With RPBE at r2SCAN's lattice, we obtain for the O_i defect in cubic diamond (carbon) (charge 0, C2 symmetry) a mean O–C distance (defect O to 2 C neighbours) of 1.274 angstrom.
Calculations on thermal ALD of RuAl on Al-terminated RuAl(100) from RuF5, then Al(CH3)2Cl, then H2 (doses: 10 Pa for 2 s then 100 Pa for 10 s then 100 Pa for 10 s, with 5 s purges) with a mean-field microkinetic model on RPBE//rev-vdW-DF2 (worse than guessing on published processes) (remark: this model missed its lab check; saturation is unsure, as dense layers rebuild the surface; no growth of RuAl, with solid AlF3 favoured; that may be false, as this functional puts deposition too far uphill; the co-reactant alone keeps depositing its own metal; not yet steady) yield a net Al deposition per ALD cycle at 300 °C of -0.083 atoms/nm² and a net Ru deposition per ALD cycle at 300 °C of -0.021 atoms/nm².